Simulation summary

Formula & Space group & Case & Functional & Remark & Result \\
\hline
In$_{2}$TaTi$_{3}$(110) surface & P4/mmm, no. 123 & 9.3 Å thick layer & r²SCAN & - & density of states within about 0.2 eV of the Fermi level 1.344 states/eV per atom \\
chalcopyrite cadmium germanium phosphide & I$\bar{4}$2d, no. 122 & $\mathrm{Si_{P}}$, Si doping level: 6.25% & DFT-LDA & doubtful & net spin moment of the cell 0.330 μB; largest spin moment on one atom 0.050 μB \\
NiPd$_{3}$SiGe$_{3}$ & Pm, no. 6 & - & optB88-vdW & doubtful: it includes the strain energy of another functional's geometry & energy of mixing from Pd3NiGe4 and Pd3NiSi4 in the Pm structure 3.437 meV/atom \\
Pd$_{3}$Co(11$\bar{2}$0) surface & R$\bar{3}$m, no. 166 & 6.7 Å thick layer & r²SCAN & - & density of states within about 0.2 eV of the Fermi level 0.856 states/eV per atom; spin polarisation near the Fermi level -52.32 %; largest spin moment on one atom 2.230 μB \\
BiSb$_{3}$S$_{6}$ & P2$_{1}$/m, no. 11 & - & GGA-PBEsol & - & mean distance from S to its nearest neighbour 2.584 Å \\
GaPt$_{6}$Y & P4/mmm, no. 123 & neutral $\mathrm{V_{Pt}}$ (next to 2 Ga, 8 Pt and 2 Y), 32-atom supercell & r2SCAN+SOC & - & density of states within about 0.4 eV of the Fermi level 0.560 states/eV per atom \\
KNaZnO2 & C2/c & (010) surface, 9.6 Å film & r²SCAN & - & electron affinity 0.9 eV \\
Nb$_{2}$TaO$_{6}$(101) surface & P4$_{2}$/mnm, no. 136 & 8.6 Å thick layer & GGA-PBEsol & - & work function 4.3 eV \\
MnFe7 & I4/mmm & - & MACE-MPA-0 (machine-learned potential) & - & bulk modulus 154 GPa \\
Al$_{2}$AuZr$_{2}$ & C2/m, no. 12 & $\mathrm{Pd_{Au}}$, Pd doping level: 8.33% & HSE & - & density of states within about 0.4 eV of the Fermi level 0.429 states/eV per atom \\
Al7P2AsSb4 & R3m & Si substituting for Sb (site 1 of 4), 1 in 16 & N12 & doubtful: the moment doesn't fit the electron count, so bands are partly filled on this k-mesh & net spin moment of the cell 0.518 μB; largest spin moment on one atom 0.026 μB \\
Hf5GaSb3 & P63/mcm & Pb substituting for Sb, 1 in 12 & optB88-vdW & - & density of states within about 0.4 eV of the Fermi level 0.425 states/eV per atom \\
Hf$_{5}$N$_{4}$(100) surface & I4/m, no. 87 & 14.2 Å thick layer & r2SCAN+D3(BJ) & - & work function 2.8 eV \\
InTe & Fm-3m & W substituting for In, 1 in 16 & r2SCAN+SOC & - & density of states within about 0.4 eV of the Fermi level 0.407 states/eV per atom \\
Ni₂NdGe₂ & I4/mmm, #139 & - & PET-OMat-S (machine-learned potential) & - & formation energy -0.7 eV per atom \\
Bi$_{3}$ScSb$_{2}$Te$_{9}$ & P3m1, no. 156 & neutral $\mathrm{Cu_{i}}$, 45-atom supercell, elemental reference states & rVV10 & - & formation energy 0.7 eV \\